Relaxed structures from a DFT study of these cases:
- solid Sn(C12H28NP2SeTe)2 (C12H28NP2SeTe has SMILES CC(C)P(=[Se])(N=P([Te-])(C(C)C)C(C)C)C(C)C); molecular crystal
- gaseous Sn(C12H28NP2SeTe)2 (C12H28NP2SeTe has SMILES CC(C)P(=[Se])(N=P([Te-])(C(C)C)C(C)C)C(C)C)

They can include metastable forms, forms that only their symmetry keeps from distorting, and reference structures, such as a clean host or a free molecule. Many lattices were held, and may come from another functional.

The crystal (Sn(C12H28NP2SeTe)2), relaxed in rev-vdW-DF2 with the lattice free:
{"group": "P2_1/c", "cell": {"a": 23.902, "b": 9.966, "c": 15.545, "beta": 90.22}, "sites": [["C", "4e", 0.005, 0.6067, 0.1741], ["C", "4e", 0.0061, 0.2062, 0.399], ["C", "4e", 0.0226, 0.659, 0.6178], ["C", "4e", 0.0485, 0.1941, 0.084], ["C", "4e", 0.0878, 0.1554, 0.0104], ["C", "4e", 0.1008, 0.7366, 0.875], ["C", "4e", 0.1483, 0.143, 0.0417], ["C", "4e", 0.1492, 0.5798, 0.7713], ["C", "4e", 0.1512, 0.6443, 0.8606], ["C", "4e", 0.1567, 0.6069, 0.0485], ["C", "4e", 0.1615, 0.5106, 0.1246], ["C", "4e", 0.2015, 0.7155, 0.0529], ["C", "4e", 0.319, 0.5984, 0.577], ["C", "4e", 0.3403, 0.6984, 0.7981], ["C", "4e", 0.346, 0.7427, 0.892], ["C", "4e", 0.3473, 0.128, 0.0222], ["C", "4e", 0.3481, 0.0166, 0.6383], ["C", "4e", 0.3552, 0.5235, 0.5121], ["C", "4e", 0.4002, 0.6885, 0.9315], ["C", "4e", 0.4088, 0.0311, 0.6686], ["C", "4e", 0.4445, 0.1101, 0.6046], ["C", "4e", 0.4786, 0.5139, 0.7046], ["C", "4e", 0.4849, 0.1399, 0.8027], ["C", "4e", 0.4911, 0.2036, 0.8918], ["H", "4e", 0.0042, 0.178, 0.0677], ["H", "4e", 0.0064, 0.6126, 0.6771], ["H", "4e", 0.0093, 0.662, 0.0401], ["H", "4e", 0.0107, 0.1467, 0.2645], ["H", "4e", 0.0154, 0.0094, 0.3382], ["H", "4e", 0.0166, 0.5873, 0.5647], ["H", "4e", 0.0503, 0.5887, 0.1812], ["H", "4e", 0.0541, 0.2, 0.6027], ["H", "4e", 0.0584, 0.1331, 0.1412], ["H", "4e", 0.0614, 0.6794, 0.8723], ["H", "4e", 0.0681, 0.674, 0.6263], ["H", "4e", 0.0748, 0.0581, 0.9823], ["H", "4e", 0.0994, 0.6859, 0.3243], ["H", "4e", 0.1029, 0.7102, 0.4371], ["H", "4e", 0.1138, 0.5097, 0.7649], ["H", "4e", 0.1145, 0.6529, 0.049], ["H", "4e", 0.1283, 0.0657, 0.6239], ["H", "4e", 0.1444, 0.6591, 0.7223], ["H", "4e", 0.1509, 0.0632, 0.0909], ["H", "4e", 0.1586, 0.567, 0.1855], ["H", "4e", 0.1628, 0.2368, 0.0717], ["H", "4e", 0.1772, 0.1174, 0.9893], ["H", "4e", 0.188, 0.5242, 0.7571], ["H", "4e", 0.1902, 0.7032, 0.8665], ["H", "4e", 0.1972, 0.7077, 0.5023], ["H", "4e", 0.1998, 0.7333, 0.6157], ["H", "4e", 0.2024, 0.0409, 0.6245], ["H", "4e", 0.2435, 0.6704, 0.0476], ["H", "4e", 0.2744, 0.5772, 0.5651], ["H", "4e", 0.3011, 0.7345, 0.7686], ["H", "4e", 0.303, 0.1552, 0.0122], ["H", "4e", 0.3095, 0.7045, 0.9282], ["H", "4e", 0.3223, 0.5399, 0.1847], ["H", "4e", 0.3253, 0.7078, 0.576], ["H", "4e", 0.3286, 0.1157, 0.6287], ["H", "4e", 0.329, 0.5621, 0.6423], ["H", "4e", 0.3406, 0.5879, 0.7952], ["H", "4e", 0.3467, 0.5362, 0.076], ["H", "4e", 0.3589, 0.1573, 0.0883], ["H", "4e", 0.3725, 0.1863, 0.9762], ["H", "4e", 0.3758, 0.7366, 0.7599], ["H", "4e", 0.4, 0.549, 0.5218], ["H", "4e", 0.4023, 0.579, 0.9211], ["H", "4e", 0.4031, 0.7072, 0.0012], ["H", "4e", 0.4269, 0.5703, 0.1776], ["H", "4e", 0.4339, 0.2177, 0.6055], ["H", "4e", 0.4345, 0.539, 0.691], ["H", "4e", 0.4368, 0.0731, 0.5387], ["H", "4e", 0.4368, 0.735, 0.9005], ["H", "4e", 0.4646, 0.7299, 0.597], ["H", "4e", 0.4657, 0.2049, 0.3985], ["H", "4e", 0.4785, 0.1323, 0.9425], ["H", "4e", 0.4798, 0.0318, 0.269], ["H", "4e", 0.4895, 0.0995, 0.6181], ["H", "4e", 0.492, 0.0622, 0.1575], ["H", "4e", 0.4973, 0.2139, 0.7532], ["N", "4e", 0.1024, 0.0786, 0.4474], ["N", "4e", 0.3941, 0.5177, 0.3435], ["P", "4e", 0.082, 0.2257, 0.419], ["P", "4e", 0.1567, 0.5146, 0.9454], ["P", "4e", 0.343, 0.5727, 0.3989], ["P", "4e", 0.4108, 0.1004, 0.7792], ["Se", "4e", 0.1191, 0.1797, 0.8044], ["Se", "4e", 0.3645, 0.208, 0.2861], ["Sn", "4e", 0.2414, 0.2478, 0.7766], ["Te", "4e", 0.2447, 0.5166, 0.3591], ["Te", "4e", 0.2513, 0.0865, 0.4323]]}

A free molecule (24 C, 56 H, 2 N, 4 P, 2 Se, 1 Sn and 2 Te atoms), relaxed in rev-vdW-DF2:
91
pbc="F F F"
H -4.402 -5.523 0.138
H -4.878 -4.747 -1.39
H -4.569 -3.75 0.056
H -1.989 -5.485 0.936
H -2.19 -3.722 1.088
H -0.813 -4.383 0.17
H -2.214 -2.057 -4.723
H -3.348 -1.015 -3.818
H -3.942 -2.028 -5.163
H -4.029 -4.515 -4.962
H -3.658 -5.35 -3.437
H -2.339 -4.652 -4.414
H 4.636 2.045 5.552
H 4.92 1.849 3.807
H 3.93 0.656 4.685
H 2.432 2.803 6.454
H 1.629 1.399 5.698
H 1.034 3.05 5.376
H 3.544 2.042 -0.688
H 1.995 2.758 -0.174
H 2.271 1.011 0.016
H 4.733 3.736 0.676
H 4.618 3.77 2.45
H 3.298 4.44 1.46
H 2.107 -5.329 -4.529
H 1.702 -3.659 -4.985
H 0.418 -4.768 -4.434
H 2.155 -6.073 -2.139
H 0.435 -5.626 -1.975
H 1.64 -4.979 -0.825
H 0.127 0.664 -4.028
H 0.472 0.403 -2.296
H -0.989 -0.3 -3.021
H 2.478 -0.166 -4.475
H 2.963 -1.834 -4.094
H 2.794 -0.63 -2.786
H -2.276 4.385 5.13
H -1.696 5.456 3.835
H -0.546 4.416 4.71
H -2.561 1.973 4.821
H -0.838 1.711 4.428
H -2.103 1.152 3.31
H -2.048 6.459 0.393
H -2.768 5.418 1.641
H -2.439 4.764 0.018
H 0.343 6.253 -0.284
H 0.081 4.561 -0.784
H 1.377 4.959 0.375
H -2.45 -5.375 -1.496
H -4.528 -3.041 -2.943
H 3.162 3.61 4.2
H 4.088 1.459 1.679
H 2.724 -3.688 -2.682
H 0.483 -1.747 -4.509
H -2.774 3.465 2.789
H -0.304 5.679 2.06
N -0.899 -3.221 -2.485
N 0.927 3.193 2.551
Se -2.915 -1.213 -0.81
Se 1.496 -0.04 2.964
Te 1.422 -1.842 -0.14
Te -1.326 1.81 0.151
C -4.238 -4.641 -0.501
C -1.879 -4.527 0.403
C -3.236 -1.988 -4.318
C -3.375 -4.499 -4.075
C 4.172 1.727 4.604
C 1.937 2.444 5.538
C 2.75 1.999 0.077
C 4.039 3.628 1.526
C 1.466 -4.468 -4.279
C 1.467 -5.253 -1.877
C 0.07 -0.07 -3.207
C 2.367 -0.979 -3.74
C -1.563 4.465 4.293
C -1.823 1.96 4.003
C -2.057 5.436 0.802
C 0.353 5.208 0.065
C -2.753 -4.527 -0.853
C -3.51 -3.15 -3.359
C 2.902 2.546 4.355
C 3.356 2.256 1.459
C 1.694 -4.065 -2.816
C 0.883 -1.315 -3.571
C -1.806 3.319 3.302
C -0.638 5.042 1.22
P -2.378 -3.048 -1.899
P 2.062 2.074 2.774
P 0.588 -2.662 -2.332
P -0.542 3.337 1.942
Sn -0.911 -0.841 1.339

A free molecule (24 C, 56 H, 2 N, 4 P, 2 Se, 1 Sn and 2 Te atoms), relaxed in rev-vdW-DF2:
91
pbc="F F F"
H 1.529 -5.897 3.581
H 0.009 -5.416 4.369
H 1.248 -4.186 4.001
H 1.922 -5.467 1.109
H 1.881 -3.736 1.525
H 0.847 -4.36 0.213
H -4.01 -2.932 2.602
H -3.072 -1.913 3.731
H -4.17 -3.171 4.362
H -3.648 -5.596 4.087
H -2.116 -6.155 3.381
H -3.376 -5.454 2.331
H 4.38 3.279 -5.129
H 2.652 2.861 -5.153
H 3.832 1.714 -4.471
H 5.555 3.923 -3.021
H 5.126 2.354 -2.284
H 4.715 3.876 -1.449
H -1.526 2.293 -3.072
H -0.842 2.916 -1.548
H -0.496 1.247 -2.06
H 0.329 4.926 -2.873
H -0.599 4.27 -4.243
H 1.15 4.539 -4.406
H -4.12 -5.644 -2.096
H -4.708 -4.116 -1.403
H -3.815 -5.273 -0.379
H -1.699 -6.022 -2.602
H -1.302 -5.753 -0.883
H -0.465 -4.813 -2.15
H -4.053 0.098 0.572
H -2.379 0.127 -0.047
H -2.77 -0.834 1.395
H -4.767 -0.513 -1.775
H -4.268 -2.044 -2.531
H -3.108 -0.694 -2.393
H 4.888 4.782 2.013
H 3.395 5.72 1.791
H 4.175 4.946 0.39
H 4.923 2.336 2.021
H 4.271 2.213 0.363
H 3.464 1.367 1.703
H -0.017 6.206 2.798
H 1.445 5.267 3.173
H -0.127 4.444 3.022
H -1.072 6.166 0.537
H -1.322 4.404 0.659
H -0.459 5.088 -0.744
H -0.401 -5.764 1.918
H -1.774 -3.915 4.48
H 3.127 4.476 -3.276
H 0.762 2.1 -4.051
H -2.623 -3.69 -2.751
H -4.282 -2.302 -0.029
H 2.794 3.497 2.746
H 1.398 5.849 0.727
N -1.891 -3.617 0.832
N 1.953 3.602 -0.875
Se -0.176 -1.626 2.833
Se 2.651 0.537 -1.903
Te -0.144 -1.664 -1.599
Te 0.153 1.67 1.529
C 0.764 -5.105 3.632
C 1.262 -4.59 1.206
C -3.459 -2.927 3.557
C -2.891 -5.377 3.317
C 3.576 2.782 -4.562
C 4.789 3.392 -2.432
C -0.637 2.277 -2.42
C 0.364 4.211 -3.71
C -3.876 -4.835 -1.388
C -1.429 -5.256 -1.857
C -3.149 -0.514 0.413
C -3.93 -1.221 -1.883
C 3.937 4.823 1.457
C 3.996 2.29 1.426
C 0.499 5.251 2.611
C -0.613 5.184 0.339
C 0.17 -4.872 2.241
C -2.333 -3.964 3.529
C 3.453 3.424 -3.177
C 0.579 2.781 -3.2
C -2.535 -4.2 -1.775
C -3.482 -1.697 -0.498
C 3.146 3.532 1.7
C 0.707 5.071 1.105
P -1.1 -3.527 2.22
P 2.111 2.65 -2.163
P -2.053 -2.877 -0.572
P 1.595 3.501 0.678
Sn 1.558 -0.736 0.608
